| Compound | Space group | Case | Theory | Remark | Result | lab value |
|---|---|---|---|---|---|---|
| CoCu | No. 5 | - | SevenNet-0 (machine-learned potential) | - | lowest optical-branch frequency at the BZ center (negative for an imaginary mode) 103.5 cm⁻¹ | - |
| TiV5Mo2 | No. 139 | - | DFT-PBEsol | - | average volume per atom 14 Å³ per atom | - |
| GaNi2Al | Fm-3m | - | DFT-PBEsol | - | average volume per atom 12 Å³ per atom | - |
| Zr4Ni4Si3Ge | No. 6 | - | DFT-PBEsol | - | average volume per atom 15 Å³ per atom | - |
| Pt7Pb | No. 225 | - | DFT-PBEsol | - | calculated band-gap energy 0.0 eV | - |
| CrBO4 | I-4 | - | BLYP | - | enthalpy of formation -2.1 eV/atom | - |
| Rb2Au6SnGe | No. 160 | - | DFT-r2SCAN | - | calculated band-gap energy 0.1 eV | - |
| Sc4Te3Se | Cmmm | -2.4% uniaxial strain along [100] | PET-MAD-S 1.6 (machine-learned potential) | - | average volume per atom 24 Å³ per atom | - |
| CuAu-I-type MnRh | - | lattice parameters set to VRh values | DFT-PBEsol | - | density of states within about 0.2 eV of the Fermi energy 1.469 states/eV per atom; average Fermi velocity 3.464 10⁵ m/s; spin polarisation near the Fermi level 13.98 %; largest atomic spin magnetic moment 2.857 μ_B | unstrained MnRh (tetragonal CuAu (L1_0) type, P4/mmm): ordered moment 2.3 μB (for Mn, 77 K, neutron diffraction) |
| C20H46N2O2Zn2 | No. 2 | - | r2SCAN+D3(BJ) | doubtful: the cell isn't fully relaxed | enthalpy of formation -0.2 eV/atom | - |
| Sr2RuFeO6 | No. 12 | - | DFT-HSE06 | doubtful | calculated band-gap energy 1.0 eV | - |
| ZnIrF6 | No. 148 | - | r2SCAN+D3(BJ) | - | average volume per atom 12 Å³ per atom | - |